First-principles data

Q: What does binary-encounter-Bethe (BEB) theory on G0W0 levels//ωB97X-D3(BJ) give for gaseous AsMe2(OSiMe3) (name: dimethyl(trimethylsiloxy)arsine) (remark: not checked against measurements)?
A: The total cross section for ionization by electron impact at 10 eV is 0.220 Å², the total cross section for ionization by electron impact at 12 eV is 1.07 Å², the total cross section for ionization by electron impact at 15 eV is 3.55 Å², the total cross section for ionization by electron impact at 20 eV is 9.57 Å², the total cross section for ionization by electron impact at 30 eV is 17.9 Å² and the total cross section for ionization by electron impact at 50 eV is 24.2 Å².

Task: estimate the binary-encounter-Bethe (BEB) theory on G0W0 levels//ωB97X-D3(BJ) result for gaseous WF4(NH2) (name: amidotetrafluorotungsten) (remark: not checked against measurements).
Answer: total cross section for ionization by electron impact at 10 eV 0.0626 Å², total cross section for ionization by electron impact at 12 eV 0.171 Å², total cross section for ionization by electron impact at 15 eV 0.561 Å², total cross section for ionization by electron impact at 20 eV 2.45 Å², total cross section for ionization by electron impact at 30 eV 6.02 Å² and total cross section for ionization by electron impact at 50 eV 9.66 Å²

Q: What does binary-encounter-Bethe (BEB) theory on G0W0 levels//ωB97X-D3(BJ) give for gaseous Hf(NHMe)4 (name: tetrakis(methylamido)hafnium) (remark: not checked against measurements)?
A: The total cross section for ionization by electron impact at 10 eV is 0.987 Å², the total cross section for ionization by electron impact at 12 eV is 2.50 Å², the total cross section for ionization by electron impact at 15 eV is 5.59 Å², the total cross section for ionization by electron impact at 20 eV is 12.0 Å², the total cross section for ionization by electron impact at 30 eV is 20.7 Å² and the total cross section for ionization by electron impact at 50 eV is 27.7 Å².

Q: What does binary-encounter-Bethe (BEB) theory on G0W0 levels//ωB97X-D3(BJ) give for gaseous OsS2 (name: osmium disulfide) (remark: not checked against measurements)?
A: The total cross section for ionization by electron impact at 10 eV is 0.286 Å², the total cross section for ionization by electron impact at 12 eV is 1.36 Å², the total cross section for ionization by electron impact at 15 eV is 3.75 Å², the total cross section for ionization by electron impact at 20 eV is 7.09 Å², the total cross section for ionization by electron impact at 30 eV is 11.1 Å² and the total cross section for ionization by electron impact at 50 eV is 13.7 Å².

Q: What does binary-encounter-Bethe (BEB) theory on G0W0 levels//ωB97X-D3(BJ) give for gaseous SiI(NMe2) (name: (dimethylamido)iodosilicon) (remark: not checked against measurements)?
A: The total cross section for ionization by electron impact at 10 eV is 0.522 Å², the total cross section for ionization by electron impact at 12 eV is 2.09 Å², the total cross section for ionization by electron impact at 15 eV is 4.58 Å², the total cross section for ionization by electron impact at 20 eV is 8.64 Å², the total cross section for ionization by electron impact at 30 eV is 13.9 Å² and the total cross section for ionization by electron impact at 50 eV is 17.3 Å².

Task: estimate the binary-encounter-Bethe (BEB) theory on G0W0 levels//ωB97X-D3(BJ) result for gaseous TeMeCl (name: chloro(methyl)tellurium) (remark: not checked against measurements).
Answer: total cross section for ionization by electron impact at 10 eV 0.560 Å², total cross section for ionization by electron impact at 12 eV 1.30 Å², total cross section for ionization by electron impact at 15 eV 3.10 Å², total cross section for ionization by electron impact at 20 eV 6.08 Å², total cross section for ionization by electron impact at 30 eV 9.78 Å² and total cross section for ionization by electron impact at 50 eV 12.2 Å²

Task: estimate the binary-encounter-Bethe (BEB) theory on G0W0 levels//ωB97X-D3(BJ) result for gaseous AlBr3(py) (name: tribromo(pyridine)aluminium) (remark: not checked against measurements).
Answer: total cross section for ionization by electron impact at 10 eV 0.0254 Å², total cross section for ionization by electron impact at 12 eV 1.83 Å², total cross section for ionization by electron impact at 15 eV 6.12 Å², total cross section for ionization by electron impact at 20 eV 12.7 Å², total cross section for ionization by electron impact at 30 eV 21.4 Å² and total cross section for ionization by electron impact at 50 eV 27.7 Å²

Q: What does binary-encounter-Bethe (BEB) theory on G0W0 levels//ωB97X-D3(BJ) give for gaseous FeCp(SiH3)(CO)2 (name: dicarbonyl(cyclopentadienyl)(silyl)iron) (remark: not checked against measurements)?
A: The total cross section for ionization by electron impact at 10 eV is 0.410 Å², the total cross section for ionization by electron impact at 12 eV is 1.38 Å², the total cross section for ionization by electron impact at 15 eV is 3.50 Å², the total cross section for ionization by electron impact at 20 eV is 8.42 Å², the total cross section for ionization by electron impact at 30 eV is 16.3 Å² and the total cross section for ionization by electron impact at 50 eV is 23.2 Å².

Q: What does binary-encounter-Bethe (BEB) theory on G0W0 levels//ωB97X-D3(BJ) give for gaseous FeH2(CO) (name: carbonyldihydridoiron) (remark: not checked against measurements; a ground state's spin is unsure)?
A: The total cross section for ionization by electron impact at 10 eV is 0.0978 Å², the total cross section for ionization by electron impact at 12 eV is 0.578 Å², the total cross section for ionization by electron impact at 15 eV is 1.45 Å², the total cross section for ionization by electron impact at 20 eV is 2.83 Å², the total cross section for ionization by electron impact at 30 eV is 5.03 Å² and the total cross section for ionization by electron impact at 50 eV is 6.92 Å².

Task: estimate the binary-encounter-Bethe (BEB) theory on G0W0 levels//ωB97X-D3(BJ) result for gaseous IrOBr3 (name: tribromooxoiridium) (remark: not checked against measurements).
Answer: total cross section for ionization by electron impact at 10 eV 0.0863 Å², total cross section for ionization by electron impact at 12 eV 1.01 Å², total cross section for ionization by electron impact at 15 eV 3.75 Å², total cross section for ionization by electron impact at 20 eV 8.49 Å², total cross section for ionization by electron impact at 30 eV 14.4 Å² and total cross section for ionization by electron impact at 50 eV 18.8 Å²

Task: estimate the binary-encounter-Bethe (BEB) theory on G0W0 levels//ωB97X-D3(BJ) result for gaseous SBr2 (name: sulfur dibromide) (remark: not checked against measurements).
Answer: total cross section for ionization by electron impact at 10 eV 0.136 Å², total cross section for ionization by electron impact at 12 eV 0.788 Å², total cross section for ionization by electron impact at 15 eV 2.71 Å², total cross section for ionization by electron impact at 20 eV 5.87 Å², total cross section for ionization by electron impact at 30 eV 9.64 Å² and total cross section for ionization by electron impact at 50 eV 12.1 Å²

Q: What does binary-encounter-Bethe (BEB) theory on Hartree-Fock orbitals with an ωB97M-V threshold give for gaseous HfCpMe3 (name: (cyclopentadienyl)trimethylhafnium) (remark: not checked against measurements)?
A: The total cross section for ionization by electron impact at 10 eV is 0.461 Å², the total cross section for ionization by electron impact at 12 eV is 1.94 Å² and the total cross section for ionization by electron impact at 15 eV is 4.39 Å².

Q: What does binary-encounter-Bethe (BEB) theory on G0W0 levels//ωB97X-D3(BJ) give for gaseous AlFCl (name: chlorofluoroaluminium) (remark: not checked against measurements)?
A: The total cross section for ionization by electron impact at 10 eV is 0.0625 Å², the total cross section for ionization by electron impact at 12 eV is 0.278 Å², the total cross section for ionization by electron impact at 15 eV is 1.05 Å², the total cross section for ionization by electron impact at 20 eV is 2.76 Å², the total cross section for ionization by electron impact at 30 eV is 5.05 Å² and the total cross section for ionization by electron impact at 50 eV is 6.85 Å².

Q: What does binary-encounter-Bethe (BEB) theory on G0W0 levels//ωB97X-D3(BJ) give for gaseous CoF(iPr-amd) (name: (N,N'-diisopropylacetamidinato)fluorocobalt) (remark: not checked against measurements)?
A: The total cross section for ionization by electron impact at 10 eV is 0.337 Å², the total cross section for ionization by electron impact at 12 eV is 0.941 Å², the total cross section for ionization by electron impact at 15 eV is 3.38 Å², the total cross section for ionization by electron impact at 20 eV is 9.55 Å², the total cross section for ionization by electron impact at 30 eV is 19.1 Å² and the total cross section for ionization by electron impact at 50 eV is 27.7 Å².

Q: What does binary-encounter-Bethe (BEB) theory on G0W0 levels//ωB97X-D3(BJ) give for gaseous Al(NCO)2 (name: bis(isocyanato)aluminium) (remark: not checked against measurements)?
A: The total cross section for ionization by electron impact at 10 eV is 0.0959 Å², the total cross section for ionization by electron impact at 12 eV is 0.385 Å², the total cross section for ionization by electron impact at 15 eV is 1.47 Å², the total cross section for ionization by electron impact at 20 eV is 3.71 Å², the total cross section for ionization by electron impact at 30 eV is 7.39 Å² and the total cross section for ionization by electron impact at 50 eV is 10.8 Å².

Task: estimate the binary-encounter-Bethe (BEB) theory on G0W0 levels//ωB97X-D3(BJ) result for gaseous VCl3(SH) (name: trichloro(sulfanyl)vanadium) (remark: not checked against measurements).
Answer: total cross section for ionization by electron impact at 10 eV 0.00691 Å², total cross section for ionization by electron impact at 12 eV 0.313 Å², total cross section for ionization by electron impact at 15 eV 2.58 Å², total cross section for ionization by electron impact at 20 eV 6.93 Å², total cross section for ionization by electron impact at 30 eV 12.5 Å² and total cross section for ionization by electron impact at 50 eV 16.8 Å²

Q: What does binary-encounter-Bethe (BEB) theory on G0W0 levels//ωB97X-D3(BJ) give for gaseous MoCl3 (name: molybdenum trichloride) (remark: not checked against measurements)?
A: The total cross section for ionization by electron impact at 10 eV is 0.0793 Å², the total cross section for ionization by electron impact at 12 eV is 0.435 Å², the total cross section for ionization by electron impact at 15 eV is 2.44 Å², the total cross section for ionization by electron impact at 20 eV is 6.30 Å², the total cross section for ionization by electron impact at 30 eV is 11.1 Å² and the total cross section for ionization by electron impact at 50 eV is 14.7 Å².

Q: What does binary-encounter-Bethe (BEB) theory on G0W0 levels//ωB97X-D3(BJ) give for gaseous SiMeI (name: iodo(methyl)silicon) (remark: not checked against measurements)?
A: The total cross section for ionization by electron impact at 10 eV is 0.328 Å², the total cross section for ionization by electron impact at 12 eV is 1.69 Å², the total cross section for ionization by electron impact at 15 eV is 3.80 Å², the total cross section for ionization by electron impact at 20 eV is 7.03 Å², the total cross section for ionization by electron impact at 30 eV is 10.8 Å² and the total cross section for ionization by electron impact at 50 eV is 12.8 Å².

Task: estimate the binary-encounter-Bethe (BEB) theory on G0W0 levels//ωB97X-D3(BJ) result for gaseous SnHCl (name: chlorohydridotin) (remark: not checked against measurements).
Answer: total cross section for ionization by electron impact at 10 eV 0.153 Å², total cross section for ionization by electron impact at 12 eV 0.738 Å², total cross section for ionization by electron impact at 15 eV 2.34 Å², total cross section for ionization by electron impact at 20 eV 4.62 Å², total cross section for ionization by electron impact at 30 eV 7.21 Å² and total cross section for ionization by electron impact at 50 eV 8.64 Å²

Task: estimate the binary-encounter-Bethe (BEB) theory on G0W0 levels//ωB97X-D3(BJ) result for gaseous In(NH2) (name: amidoindium) (remark: not checked against measurements).
Answer: total cross section for ionization by electron impact at 10 eV 0.475 Å², total cross section for ionization by electron impact at 12 eV 1.21 Å², total cross section for ionization by electron impact at 15 eV 2.23 Å², total cross section for ionization by electron impact at 20 eV 3.79 Å², total cross section for ionization by electron impact at 30 eV 5.79 Å² and total cross section for ionization by electron impact at 50 eV 7.50 Å²